1. a-SiO2 with a free-OH surface coverage of 1.4 groups/nm², etch step (*O)SiF3 + HF(g) + HF(g) → *OH + HF(g) + SiF4(g) (HF breaking the last Si-O back bond, with a second HF as the proton's relay; once the site has reacted with 2 HF), at the silicon atom originally bound to fluorine at 1.56, 1.57 and 1.58 Å and to oxygen at 1.59 Å, with the 1.59 Å bond being cleaved, 1.45 nm² slab model: r²SCAN+rVV10 (remark: one patch of a glass that a learned potential made; one site of one small amorphous model; the surface is metastable, as it has a lower form; charges from the smooth valence density) Bader charge Q_B (reacting O, TS) -1.56 e, Bader charge Q_B (reacting Si, TS) 3.29 e